| compound | symmetry | theory | remark | highest zone-center phonon frequency [cm-1] |
|---|---|---|---|---|
| ZnVTi$_{2}$ | P4/mmm | MACE-MPA-0 (machine-learned potential) | without LO-TO splitting | 213 |
| ZnAgYLa | F-43m | PET-MAD-S 1.6 (machine-learned potential) | without LO-TO splitting | 123 |
| Sc$_{2}$Br$_{4}$ICl | Cm | HSE06+D3 | without LO-TO splitting | 314 |
| Pt$_{2}$Hf$_{2}$Sr | I4/mmm | PET-OMat-S (machine-learned potential) | without LO-TO splitting | 168 |